DFT results

Formula; System; Method; Remark; ¹⁷O quadrupolar coupling constant C_Q [MHz]
amorphous-phase InGaZnO4; "O atom (bonded to 2 In and 2 Zn; 3.90 Å from the defect) at an O vacancy (charge 0; the missing O was bonded to 1 In, 1 Ga and 2 Zn; nearest metals In at 1.7 Å, Ga at 1.7 Å, Zn at 2.4 Å, Zn at 2.8 Å and In at 3.6 Å)"; LAK on r2SCAN geometries; "such values missed their lab check; a learned potential made the glass"; 2.58